DFT results

B_C in Ca2Si3C [#155] (1/4 substitution) was studied in PET-OMat-S (machine-learned potential), where its substitution energy equals -1.00 eV.

In_Hg (site 1 of 2) in MgHg4Te5 [#22] (1/12 substitution) was studied in DFT (PBEsol), where its substitution energy equals 0.15 eV.

Ta_Nb in NbWS2Se2 [#187] (1/4 substitution) was studied in PET-OMat-S (machine-learned potential) (remark: doubtful: it includes the strain energy of another functional's geometry), where its substitution energy equals 0.05 eV.

Ga_Al in MoRu2Al [#225] (1/8 substitution) was studied in DFT (PBE), where its substitution energy equals 0.71 eV.

Ge substituting for As in Ba2Mn3As2O2 [I-4m2] (1 in 8) was studied in DFT (PBEsol), where its substitution energy equals 0.93 eV.

Sb_Si in Ge3Si [#186] (1/8 substitution) was studied in optB86b-vdW (remark: doubtful: it includes the strain energy of another functional's geometry), where its substitution energy equals 0.70 eV.

Within DFT (r2SCAN), Si_Al (10-fold site) in CaCoAuAl9 [#187] (1/18 substitution) (remark: doubtful: it includes the strain energy of another functional's geometry) is found to have a substitution energy of 0.82 eV.

Cl_S (site 3 of 3) in α′-gallium sesquisulfide [#9] (1/18 substitution) was studied in PW91 (remark: doubtful: it includes the strain energy of another functional's geometry), where its substitution energy equals 0.53 eV.

Within DFT (PBEsol), In_Cd in CdPtF6 [#148] (1/4 substitution) (remark: doubtful: it includes the strain energy of another functional's geometry) is found to have a substitution energy of -0.36 eV.

Within DFT (PBEsol), Zr_Sc (site 2 of 2) in Sc2Au2SnGe [#115] (1/8 substitution) is found to have a substitution energy of 0.97 eV.

Within PET-OMat-S (machine-learned potential), La_Mg in MgCd2ZnO4 [#156] (1/4 substitution) is found to have a substitution energy of -1.47 eV.

Within SevenNet-l3i5 (machine-learned potential), Fe_Co (site 3 of 3) in Co3NiB2 [#65] (1/18 substitution) is found to have a substitution energy of -0.19 eV.

Within DFT (r2SCAN), N substituting for O (site 4 of 5) in La2Si2O7 [P21/m] (1 in 28) is found to have a substitution energy of 5.52 eV.

B_Si in MgZnSiO4 [#74] (1/8 substitution) was studied in r2SCAN+rVV10 (remark: doubtful: it includes the strain energy of another functional's geometry), where its substitution energy equals 4.02 eV.

Within DFT (LDA), N substituting for O in K2TaSbO6 [Fm-3m] (1 in 24) (remark: doubtful: it includes the strain energy of another functional's geometry) is found to have a substitution energy of 4.94 eV.

Within DFT (PBEsol), Hg_Ga (site 1 of 2) in In3Ga2AlN6 [#8] (1/6 substitution) (remark: doubtful) is found to have a substitution energy of 4.28 eV.